Within Boltzmann equation in the hybrid HSE06, tetragonal ordered MgSe0.2S0.8 (space group I4/mmm) is found to have a κC/(κP + κC) at 300 K (phonon BTE, HSE06) of 6.69 %, a HSE06 Boltzmann-transport lattice thermal conductivity anisotropy (highest/lowest direction) at 300 K of 1.48, a smallest eigenvalue of the HSE06 κl tensor at 300 K of 5.30 W m-1 K-1, an average phonon linewidth as a percentage of frequency at 300 K from a BTE calculation at the HSE06 level of 2.37 % and an average lattice thermal conductivity at 300 K from the Boltzmann transport equation (HSE06) of 7.03 W m-1 K-1.
Within r2SCAN, orthorhombic Be2TiO4 (space group Cmce) is found to have a volume of 8.3 Å³ per atom.
The (11-22) surface of Pb3Bi2Te6 (space group P3112) was studied in r2SCAN+rVV10, where its surface energy σ equals 0.36 J m-2.
CdGa2GeN4 (space group Pmn21) was studied in r2SCAN+rVV10, where its volume equals 12.1 Å³ per atom.
cubic Ge3N4 (germanium nitride) (space group I-43d) was studied in r2SCAN+rVV10, where its formation energy from the elements equals -0.16 eV per atom. In experiments on Ge3N4 (phase not stated), the formation enthalpy is -65.3 kJ/mol (298 K).
LiGeBO3 (space group P63) was studied in HSE06, where its calculated electronic band gap equals 5.03 eV.
orthorhombic Li2CuVSe2S2 (space group Pmn2_1) was studied in r2SCAN, where its lattice contribution to the thermal conductivity at 300 K, maximized over direction (Boltzmann equation, r2SCAN functional) equals 4.16 W m-1 K-1.
Within r2SCAN, the (0 1 2) facet of orthorhombic Mo2B (dimolybdenum boride) (space group Fddd) is found to have a work function of 4.37 eV.
Within HSE06, La2ScAlO6 (space group P21/c) is found to have a calculated minimum direct energy gap of 5.93 eV.
ScAu2Sn (space group Fm-3m) was studied in r2SCAN, with independent particles, where its imaginary refractive index k of the film at 193 nm equals 2.14, its film RI at 193 nm equals 1.49 and its thickness giving an optical density (OD) of 3 at a wavelength of 193 nm equals 51 nm.
Within ensemble Monte Carlo (on r2SCAN's valleys corrected by HSE06), Li3Be2ZnAs3 (space group P3m1) (bands: hse06, direction: fastest, kelvin: 300, field: 100, length: 50) is found to have an electron drift mobility in the field direction from Monte Carlo simulation of 410 cm² V⁻¹ s⁻¹.
The (0 1 0) facet of monoclinic SrLaAlO4 (strontium lanthanum aluminate) (space group P2_1/c) was studied in r2SCAN, where its surface energy σ equals 1.16 J m-2.
rhombohedral KBa7Fe2Ti3Nb3O24 (space group R3m) was studied in PBEsol+U, where its lowest principal piezoelectric d coefficient (E ∥ polar axis) equals 8.3 pC/N, its max. thickness-shear k² equals 25.4 %, its maximum effective transverse piezoelectric coefficient e31,f equals 5.21 C m⁻² and its largest ratio of the squared effective piezoelectric coefficient e31,f to the absolute permittivity equals 16.4 GPa.
Within derived from HSE06 and from r2SCAN's bands fitted to HSE06's (with spin-orbit coupling), trigonal GeSiBr (space group P-3m1) (temperature: 300, bands: hse06, carriers: electrons, doping: 19) is found to have a bandgap calculated with spin–orbit coupling (SOC) of 1.19 eV.
Within Boltzmann equation in PET-MAD, on a structure that the potential relaxed and DFT didn't, BaNiO3 (space group P63/mmc) (temperature: 300) is found to have a wave-like tunneling fraction of κL at 300 K from the Boltzmann transport equation with a machine learning potential of 0.69 %, a fraction of the scattering of heat-carrying phonons arising from four-phonon (4ph) processes at 300 K in a Boltzmann transport calculation with a machine learning interatomic potential (MLIP) of 12.4 %, a phonon mean free path at 50% cumulative lattice thermal conductivity at 300 K (BTE, machine-learning potential) of 28.1 nm, a lattice contribution to the a-axis thermal conductivity at 300 K (MLFF + BTE) of 3.35 W m-1 K-1, a b-axis lattice thermal conductivity at 300 K (machine-learned interatomic potential, phonon BTE) of 3.35 W m-1 K-1 and a lattice thermal conductivity along [001] at 300 K obtained by solving the BTE with MLIP force constants of 47.41 W m-1 K-1.
Within HSE06, monoclinic Na2CuAsSe2S2 (space group C2) is found to have a calculated electronic band gap of 2.02 eV.